DFT results

[r2SCAN+rVV10, harmonic] monoclinic cesium tin iodide CsSn₂I₅ [C2/m]: lowest optical phonon at Γ (negative if imaginary) by r2SCAN = 21 cm⁻¹, highest phonon at Γ without the LO shift by r2SCAN = 111 cm⁻¹, lowest phonon among the waves that double the cell (negative if imaginary) by r2SCAN = -10 cm⁻¹, most imaginary phonon (negative, or 0 if there is none) by r2SCAN = -10 cm⁻¹, top of the phonon spectrum by r2SCAN = 152 cm⁻¹
[r2SCAN+rVV10, harmonic] TlOs3O9 [P6/mmm]: lowest optical phonon at Γ (negative if imaginary) by r2SCAN = -33 cm⁻¹, highest phonon at Γ without the LO shift by r2SCAN = 771 cm⁻¹, lowest phonon among the waves that double the cell (negative if imaginary) by r2SCAN = -90 cm⁻¹, most imaginary phonon (negative, or 0 if there is none) by r2SCAN = -90 cm⁻¹, top of the phonon spectrum by r2SCAN = 863 cm⁻¹
[r2SCAN, harmonic] cubic potassium magnesium chloride K₆MgCl₈ [Fm3̄m]: lowest optical phonon at Γ (negative if imaginary) by r2SCAN = 60 cm⁻¹, highest phonon at Γ without the LO shift by r2SCAN = 242 cm⁻¹, lowest phonon among the waves that double the cell (negative if imaginary) by r2SCAN = 37 cm⁻¹, most imaginary phonon (negative, or 0 if there is none) by r2SCAN = 0 cm⁻¹, top of the phonon spectrum by r2SCAN = 273 cm⁻¹, mean phonon frequency by r2SCAN = 133 cm⁻¹
[r2SCAN, harmonic] monoclinic Rb₂UWSb₂O₁₂ [C2/m], element: Rb: lowest optical phonon at Γ (negative if imaginary) by r2SCAN = 18 cm⁻¹, highest phonon at Γ without the LO shift by r2SCAN = 923 cm⁻¹, lowest phonon among the waves that double the cell (negative if imaginary) by r2SCAN = 16 cm⁻¹, most imaginary phonon (negative, or 0 if there is none) by r2SCAN = 0 cm⁻¹, top of the phonon spectrum by r2SCAN = 932 cm⁻¹, mean phonon frequency by r2SCAN = 335 cm⁻¹
[r2SCAN, harmonic] tetragonal intermetallic Fe₃Cu₃Zn₂ [P4/mmm]: lowest optical phonon at Γ (negative if imaginary) by r2SCAN = 88 cm⁻¹, highest phonon at Γ without the LO shift by r2SCAN = 279 cm⁻¹, lowest phonon among the waves that double the cell (negative if imaginary) by r2SCAN = 46 cm⁻¹, most imaginary phonon (negative, or 0 if there is none) by r2SCAN = 0 cm⁻¹, top of the phonon spectrum by r2SCAN = 299 cm⁻¹, mean phonon frequency by r2SCAN = 174 cm⁻¹
[r2SCAN, harmonic] rhombohedral lead platinum rhodium oxide PbPt₄Rh₃O₈ [R3̄m]: lowest optical phonon at Γ (negative if imaginary) by r2SCAN = 49 cm⁻¹, highest phonon at Γ without the LO shift by r2SCAN = 669 cm⁻¹, lowest phonon among the waves that double the cell (negative if imaginary) by r2SCAN = 13 cm⁻¹, most imaginary phonon (negative, or 0 if there is none) by r2SCAN = 0 cm⁻¹, top of the phonon spectrum by r2SCAN = 682 cm⁻¹, mean phonon frequency by r2SCAN = 341 cm⁻¹
[r2SCAN, harmonic] orthorhombic tantalum rhenium boride Ta₇Re₄B₄ [Immm]: lowest optical phonon at Γ (negative if imaginary) by r2SCAN = 53 cm⁻¹, highest phonon at Γ without the LO shift by r2SCAN = 638 cm⁻¹, lowest phonon among the waves that double the cell (negative if imaginary) by r2SCAN = 26 cm⁻¹, most imaginary phonon (negative, or 0 if there is none) by r2SCAN = 0 cm⁻¹, top of the phonon spectrum by r2SCAN = 686 cm⁻¹, mean phonon frequency by r2SCAN = 280 cm⁻¹
[harmonic phonons (r2SCAN, with PBEsol+U's Born charges)] Li2Ni19Si6O32 [C2/m]: lowest optical phonon at Γ (negative if imaginary) by r2SCAN = 70 cm⁻¹, highest phonon at Γ without the LO shift by r2SCAN = 930 cm⁻¹, lowest phonon among the waves that double the cell (negative if imaginary) by r2SCAN = 38 cm⁻¹, most imaginary phonon (negative, or 0 if there is none) by r2SCAN = 0 cm⁻¹, top of the phonon spectrum by r2SCAN = 930 cm⁻¹, mean phonon frequency by r2SCAN = 403 cm⁻¹
[r2SCAN+rVV10, harmonic] pyrite-type magnesium ditelluride [Pa3̄], element: Te: lowest optical phonon at Γ (negative if imaginary) by r2SCAN = 61 cm⁻¹, highest phonon at Γ without the LO shift by r2SCAN = 223 cm⁻¹, lowest phonon among the waves that double the cell (negative if imaginary) by r2SCAN = 45 cm⁻¹, most imaginary phonon (negative, or 0 if there is none) by r2SCAN = 0 cm⁻¹, top of the phonon spectrum by r2SCAN = 255 cm⁻¹, mean phonon frequency by r2SCAN = 134 cm⁻¹
[r2SCAN, harmonic] tetragonal zirconium molybdenum nitride Zr₄MoN₂ [I4/mmm]: lowest optical phonon at Γ (negative if imaginary) by r2SCAN = 93 cm⁻¹, highest phonon at Γ without the LO shift by r2SCAN = 455 cm⁻¹, lowest phonon among the waves that double the cell (negative if imaginary) by r2SCAN = 37 cm⁻¹, most imaginary phonon (negative, or 0 if there is none) by r2SCAN = 0 cm⁻¹, top of the phonon spectrum by r2SCAN = 494 cm⁻¹, mean phonon frequency by r2SCAN = 252 cm⁻¹
[r2SCAN+rVV10, harmonic] hexagonal hafnium titanium boride HfTi₂B₆ [P6/mmm], element: Hf: lowest optical phonon at Γ (negative if imaginary) by r2SCAN = 173 cm⁻¹, highest phonon at Γ without the LO shift by r2SCAN = 885 cm⁻¹, lowest phonon among the waves that double the cell (negative if imaginary) by r2SCAN = 84 cm⁻¹, most imaginary phonon (negative, or 0 if there is none) by r2SCAN = 0 cm⁻¹, top of the phonon spectrum by r2SCAN = 888 cm⁻¹, mean phonon frequency by r2SCAN = 532 cm⁻¹
[r2SCAN+rVV10, harmonic] rhombohedral PdAs₂Te₂ [R3̄m]: lowest optical phonon at Γ (negative if imaginary) by r2SCAN = 57 cm⁻¹, highest phonon at Γ without the LO shift by r2SCAN = 219 cm⁻¹, lowest phonon among the waves that double the cell (negative if imaginary) by r2SCAN = 28 cm⁻¹, most imaginary phonon (negative, or 0 if there is none) by r2SCAN = 0 cm⁻¹, top of the phonon spectrum by r2SCAN = 224 cm⁻¹, mean phonon frequency by r2SCAN = 126 cm⁻¹
[r2SCAN, harmonic] ScNbO4 [I41md]: lowest optical phonon at Γ (negative if imaginary) by r2SCAN = 85 cm⁻¹, highest phonon at Γ without the LO shift by r2SCAN = 822 cm⁻¹, lowest phonon among the waves that double the cell (negative if imaginary) by r2SCAN = -32 cm⁻¹, most imaginary phonon (negative, or 0 if there is none) by r2SCAN = -32 cm⁻¹, top of the phonon spectrum by r2SCAN = 835 cm⁻¹
[r2SCAN, harmonic] rhombohedral intermetallic MgAl₃ [R3̄m]: lowest optical phonon at Γ (negative if imaginary) by r2SCAN = 118 cm⁻¹, highest phonon at Γ without the LO shift by r2SCAN = 326 cm⁻¹, lowest phonon among the waves that double the cell (negative if imaginary) by r2SCAN = 60 cm⁻¹, most imaginary phonon (negative, or 0 if there is none) by r2SCAN = 0 cm⁻¹, top of the phonon spectrum by r2SCAN = 354 cm⁻¹, mean phonon frequency by r2SCAN = 211 cm⁻¹
[r2SCAN, harmonic] cubic barium copper sulfide BaCu₃S₃ [Pm3̄n], element: Ba: lowest optical phonon at Γ (negative if imaginary) by r2SCAN = 42 cm⁻¹, highest phonon at Γ without the LO shift by r2SCAN = 385 cm⁻¹, lowest phonon among the waves that double the cell (negative if imaginary) by r2SCAN = 6 cm⁻¹, most imaginary phonon (negative, or 0 if there is none) by r2SCAN = 0 cm⁻¹, top of the phonon spectrum by r2SCAN = 385 cm⁻¹, mean phonon frequency by r2SCAN = 164 cm⁻¹
[r2SCAN, harmonic] tetragonal Ba₇Cd₂Zn₄Hf₄O₂₁ [I4̄m2]: lowest optical phonon at Γ (negative if imaginary) by r2SCAN = 37 cm⁻¹, highest phonon at Γ without the LO shift by r2SCAN = 729 cm⁻¹, lowest phonon among the waves that double the cell (negative if imaginary) by r2SCAN = 36 cm⁻¹, most imaginary phonon (negative, or 0 if there is none) by r2SCAN = 0 cm⁻¹, top of the phonon spectrum by r2SCAN = 729 cm⁻¹, mean phonon frequency by r2SCAN = 274 cm⁻¹